Computed values

With DFT (r2SCAN), we obtain for Ni3Al2Te (R-3m) an atomic volume of 13.9 Å³/atom.

Calculations on CdPbBr4(010) surface (P2/c, No. 13) with r2SCAN+rVV10 yield a surface energy per unit area of 0.31 J/m^2.

Calculations on In2TlF7(10-1) surface (C2/m, No. 12) with r2SCAN+rVV10 yield a surface energy per unit area of 0.53 J/m^2.

Calculations on Zr5U4C9 (I4/mmm, No. 139) with DFT (r2SCAN) yield a density ρ of 9.91 g/cc, a ΔE vs. competing phases of 18 meV atom⁻¹, a cohesive energy of the solid of 7.27 eV atom⁻¹ and a DOS(EF) of 0.51 per eV per atom.